compound; space group; system; method; remark; energy of substitution [eV]
MAX-phase Mo2GaC; -; B_C center, on 1 of 8 sublattice sites; DFT-PBEsol; -; -0.37
CaTi2O4-type MgAl2O4; -; Zr_Mg center, on 1 of 6 sublattice sites; PET-OMat-S (machine-learned potential); -; 3.32
LaZrSi; #129; Nb_Zr center, on 1 of 8 sublattice sites; DFT-r2SCAN; -; 0.22
Si2N2O; #36; Au_Si center, on 1 of 16 sublattice sites; mBEEF; doubtful: it includes the strain energy of another functional's geometry; 10.42
Zr6AgIn; Pm-3; Ga substituting for In, 1 in 4; SCAN+rVV10; doubtful: it includes the strain energy of another functional's geometry; -0.12
ordered Sn0.25Ge0.75Te; #6; Al_Ge center (site 2 of 3), on 1 of 12 sublattice sites; r2SCAN+rVV10; -; -0.13
trirutile MgBi2O6; -; Pb_Bi center, on 1 of 8 sublattice sites; r2SCAN+rVV10; -; 1.80
Y2ScInN4; R3m; Al substituting for In, 1 in 4; PET-MAD-S 1.6+D3(BJ) (machine-learned potential); -; -1.75
La3Cu; #62; Lu_La center (15-fold site), on 1 of 24 sublattice sites; DFT-HSE06; -; 0.00
ZrPdAs; #194; Hf_Zr center (site 1 of 2), on 1 of 16 sublattice sites; DFT-PBEsol; -; 0.47
2H-WSe2; P63/mmc; Cr substituting for W, 1 in 8; r2SCAN+rVV10; -; 0.69
Sc5Ge3; P63/mcm; W substituting for Sc (8-fold site), 1 in 20; DFT-r2SCAN; -; 2.03